DFT results

When Ti<sub>5</sub>N<sub>4</sub> (titanium nitride) (I4/m) is calculated with GGA-PBEsol, the minimum eigenvalue of the electron-phonon resistivity tensor ρ<sub>e</sub>-ph at 300 K is 38.26 μΩ-cm, the ratio of the largest to the smallest principal resistivity is 1.01, the resistivity due to phonon scattering at 77 K, calculated with Ziman's formula is 2.09 μΩ-cm, the phonon-limited TCR at 300 K is 0.476 % per K, the Drude transport lifetime τ<sub>tr</sub> at T = 300 K is 8.4 fs and the PBEsol plasma energy is 3.88 eV.